formula; symmetry; functional; result
C₂₁H₁₂F₃NO₃; P-1; r²SCAN+rVV10; "average QTAIM atomic volume of C 9.5 Å³; average QTAIM atomic volume of H 6.1 Å³; average QTAIM atomic volume of O 16.2 Å³; average QTAIM atomic volume of N 13.9 Å³; average QTAIM atomic volume of F 15.6 Å³"
BaLaSb₂Te₆; P2₁/c; r²SCAN+rVV10; ΔE(VB1–VB2) 0.00 eV